DFT results

| compound | space group | system | theory | remark | result |
|---|---|---|---|---|---|
| VSnSe4 | P-3m1 | - | PBE+D3(BJ) | without LO-TO splitting | ω_max(Γ) 263 cm^-1 |
| Pb2SnTiO6 | P4/mmm | at 2 gigapascals | PBEsol | - | volume strain εV -1.102 % |
| Si2GeO6 | C222 | +2% biaxial strain in the (001) plane, other dimensions held | PBE | doubtful | reciprocal of the direction-averaged inverse hole effective mass 2.923 mₑ |
| 3R-cuprous aluminate | - | (0001) biaxial strain, ε = -1.6% | PBE | - | theoretical energy band gap 1.96 eV |